Simulation summary

HSE06 on r2SCAN geometries gives an O atom (bonded to 1 Ga and 2 Zn; to 1 In, 1 Ga and 2 Zn without the defect; 1.51 Å from the defect) at interstitial H (charge -1; as a hydroxyl; nearest metals Zn at 2.5 Å, Ga at 2.6 Å, Zn at 2.6 Å, Zn at 2.6 Å and In at 2.7 Å) in amorphous In-Ga-Zn oxide (In:Ga:Zn = 3:1:2) (remark: such values missed their lab check; a learned potential made the glass; it may ionize in a larger cell; metals trap two of the electrons, and in HSE06 such forms are almost never as stable as charge +1; includes a lasting rearrangement of the glass; the sign means little, as η is near 1) a ¹⁷O QCC (C_Q) of 3.24 MHz. TASK predicts that a Si dangling bond back-bonded to three Si atoms near the interface of a Si(001)/SiO2/La-doped HfO2 stack (0.7 Å into the Si from interface 4, the lower (001) face of Si against SiO2) (remark: one site in one model; shallow levels aren't counted) has a most stable defect charge state with the Fermi energy at the top of the silicon valence band of 0.00 e and a stable charge q with the Fermi energy at the bottom of the Si conduction band of -1 e. HSE06 on r2SCAN geometries gives a Ga atom (bonded to 4 O; 3.91 Å from the defect) (the lower in coupling of 2 such) at an O vacancy (charge 0; the missing O was bonded to 2 Ga and 1 Zn; nearest metals Ga at 1.6 Å, Ga at 1.6 Å, Zn at 2.0 Å, Zn at 3.8 Å and In at 3.8 Å) in InGaZnO4 (amorphous) (remark: such values missed their lab check; a learned potential made the glass) a ⁷¹Ga quadrupole coupling C_Q (eQV_zz/h) of -8.7 MHz. r2SCAN+rVV10 gives the reaction O-H* + HfCl4 → O-HfCl3* + HCl on silicon (100)-(2×1) surface in which every dimer carries one OH group and one hydrogen atom (OH always on the same side of the row) (1.18 nm² cell) a d_TS(H–Cl) of the bond formed in the reaction of 1.35 Å, a d_TS(Hf–O) of the bond formed in the reaction of 2.04 Å, a d_TS(O–H) of the bond cleaved in the reaction of 1.63 Å, a d_TS(Hf–Cl) of the bond cleaved in the reaction of 2.76 Å, a lower limit of the transition-state imaginary frequency of 152 cm-1 and a zero-point energy correction to the transition-state energy relative to the separated reactants of -0.07 eV. PBEsol + Kubo-Greenwood gives randomly distributed substitutional Si on Ir sites in Ir in Fm-3m (5.8 per 100 lattice sites, atoms at rest, averaged over directions) (remark: not checked against measurements) a residual electrical resistivity of 25.4 μΩ·cm and a concentration-normalised residual resistivity of the defects of 4.4 μΩ cm per % of sites. ωB97M-V//ωB97X-D3(BJ) predicts that O⁺ fragment ion production via e⁻ + VOBr3 → VBr3 + O⁺ + 2e⁻ in the gas phase (remark: not checked against measurements; unsure, as CCSD(T) disagrees; the double hybrid and the other functionals disagree) has a minimum energy thermochemically required for the reaction at 0 K of 18.88 eV. ωB97M-V//r2SCAN+rVV10 gives the etch reaction MnCl2(s) + PMe3(g) → MnCl2(PMe3)(g) of crystalline MnCl2 in R-3m (remark: only r2SCAN+rVV10 has a lab check's verdict) an overall reaction energy per atom removed of 1.34 eV. PBE0-D3(BJ)//ωB97X-D3(BJ) gives gaseous SiF3 (name: silicon trifluoride) an IE_ad of 9.24 eV. r2SCAN+rVV10 predicts that the Al_2 cluster on Ru(0001) with a 1/4 ML (2×2) O overlayer in hcp hollow sites (lowest form found, unreacted with the surface) (remark: this method missed its lab check; rests on an intact structure that is metastable against reacting with the surface; the slab's magnetism may be an artefact) has a binding energy per atom relative to isolated adatoms (positive = bound) of -0.01 eV, an adatom detachment energy (one atom, final state an isolated adatom) of -0.01 eV, an energy per atom relative to the bulk metal of -0.36 eV and a binding energy per atom relative to free atoms (positive = bound) of 4.10 eV. LAK on r2SCAN geometries predicts that an O atom (bonded to 4 Zn; 2.79 Å from the defect) at interstitial H (charge -1; as H on metal; nearest metals Zn at 1.6 Å, Zn at 1.7 Å, Zn at 2.7 Å, Zn at 3.0 Å and Zn at 3.0 Å) in non-crystalline In–Ga–Zn oxide with [In]:[Ga]:[Zn] = 1:3:6 (remark: such values missed their lab check; a learned potential made the glass; usually not the lowest form at this charge) has a ¹⁷O QCC (C_Q) of -2.34 MHz. ωB97M-V/C-PCM//B3LYP-D4 predicts that the aqueous oxidation of the Si-H bond of Si(OSiH3)(SiH3)(OH)-H (a cluster model of silicon with oxygen) by H2O2 (3 further explicit waters, etchant at 1 mol/L, multistep oxidation) (remark: this method missed its lab check; in ωB97M-V/SMD it lies below a neighboring minimum, so is no barrier from that side) has a Gibbs energy of activation for TS1 measured from the separated reactants (Si-O formation and H transfer, 25 °C) of 61.0 kJ/mol. PBE0-D3(BJ) predicts that the gas-phase reaction TiCp2Me2 → TiCpMe2 + Cp has a closest Ti···C distance to the leaving ligand in the undissociated reactant of 2.365 Å, a longest Ti-C bond length to the leaving ligand in the reactant of 2.410 Å, a total Mayer-Wiberg bond order to the leaving ligand of 1.20, a QTAIM charge of the leaving ligand in the reactant of -0.44 e and a vertical bond dissociation energy, electronic energy only of 418 kJ/mol. HSE06 on r2SCAN+rVV10 geometries gives brookite TiO2 with 3 Zr for Ti in 8 formula units (one quasi-random cell, stress-free, space group P1) (remark: not checked against measurements; the brookite cell is partly reconstructed; the brookite cell's phonons weren't tested) a calculated energy band gap of 4.42 eV. r2SCAN ΔSCF predicts that F on O's site next to a vacancy of Ti in anatase TiO2 in I41/amd (charge -3, atom: Ti with 5 O at 1.81 to 2.15 Å and 1 F at 1.97 Å, 2.0 Å from the defect) (remark: such values missed their lab check, which had only other elements) has a ΔE_B(Ti 2p) relative to the perfect crystal of -0.31 eV, an initial-state component of the titanium 2p XPS chemical shift, referenced to the defect-free host of -0.45 eV and a final-state contribution to the Ti 2p core-level shift relative to the perfect crystal of 0.14 eV. RPBE//rev-vdW-DF2 predicts that the F-transfer step from adsorbed Al(CH3)F to the Rh(211) surface, Al(CH3)F* → Al(CH3)* + F* (remark: this method puts whole depositions too far uphill) has a Δ_rE for separately adsorbed species of 0.23 eV. hybrid DFT (HSE06) predicts that the H interstitial adjacent to a C-on-O substitution in monoclinic HfO2 in P2_1/c (on the O site with 3 Hf neighbours at a mean 2.08 Å, net spin 0 μB at charge +3 and 1 μB at charge +2, in a metastable form at charge +3) (remark: it has rearranged away from the named sites; one charge is never the lowest (negative U); the carrier changes its orbital on the way; one vibration describes it poorly; from an extrapolated curve; such barriers missed their lab check, and real ones can be far lower) has a classical activation energy for electron capture at charge +3, from the CC diagram of 0.06 eV and an electron capture barrier from Marcus theory (initial charge state +3) of 0.01 eV. HSE06 on r2SCAN geometries predicts that an In atom (bonded to 5 O; to 4 O without the defect; 3.33 Å from the defect) at interstitial H (charge -1; as H on metal; nearest metals Zn at 1.7 Å, In at 1.9 Å, In at 3.0 Å, In at 3.3 Å and Ga at 3.4 Å) in non-crystalline In–Ga–Zn oxide with [In]:[Ga]:[Zn] = 3:1:1 (remark: such values missed their lab check, which had only other elements; a learned potential made the glass; usually not the lowest form at this charge) has a QCC C_Q for In-115 of 274 MHz. PW6B95-D3(BJ)//ωB97X-D3(BJ) predicts that the gas-phase oxidative addition Mo(CO)5 + Si2H6 → Mo(SiH3)2(CO)5 (remark: the same calculation in ωB97M-V missed its lab check on transition metals' reaction enthalpies; the bond is only partly broken in the product) has a ΔH of reaction at 298 K of -63.9 kJ/mol. harmonic transition-state theory on optB88-vdW//rev-vdW-DF2 predicts that cleavage of hydrogen from surface-bound CH3CNCH2, with CH2CNCH2 and H both staying adsorbed, on θ-CuAl2(001) terminated by aluminum (remark: the same calculation in rev-vdW-DF2 missed its lab check on barriers) has a log10 k_fwd (s⁻¹) at 200 °C of 2.9, a log10 k_fwd (s⁻¹) at 300 °C of 4.5 and a log10 k_fwd (s⁻¹) at 400 °C of 5.7. DFT-LDA predicts that an α-PbO2-type (TiO2)_8 cell with Be occupying 1 and Sb occupying 2 of the Ti positions (lowest arrangement found, stress-free) (remark: the same calculation in r2SCAN+rVV10 missed its lab check; the rutile cell is partly reconstructed; the α-PbO2-type cell is partly reconstructed; these methods wrongly put other TiO2 phases below rutile; the α-PbO2-type cell's phonons weren't tested) has a total-energy difference (this phase minus rutile) of -5.3 meV per formula unit. r2SCAN+rVV10 gives Sc-doped tetragonal (P42/nmc) HfO2 with Sc on 6.25% of cation sites and compensating vacancies on 1.56% of O sites (clamped to the polar phase's (001) plane at -1% biaxial strain, in its own lowest orientation, one quasi-random Hf30Sc2O63 cell) a V/N_cation of 32.54 Å^3 and an average in-plane normal stress, (σ_1 + σ_2)/2, tension positive of -3.3 GPa. r2SCAN-D4/SMD//B3LYP-D4 with no outer waters predicts that the aqueous equilibrium [MoO3(C2H3O2)(OH)]²⁻ + C2H4O2 ⇌ [MoO3(C2H3O2)2(H2O)]²⁻ (ligand, in any protonation state: acetate) (remark: not checked against measurements, and ωB97M-V/SMD's mean absolute error on binding constants is 8.1 log units) has a log K_eq at 25 °C of 2.6. PBEsol on r2SCAN geometries predicts that Fe diffusing by the vacancy mechanism in NiAl in Pm-3m (on Ni's site, paired with a vacancy of Ni) has a Fe magnetic moment in the lowest-energy configuration of 0.0 μ_B. r2SCAN with spin–orbit coupling gives Hg3Tl in Pm-3m (r2SCAN structure) an average carrier speed at the Fermi level of 12.6 ×10⁵ m/s.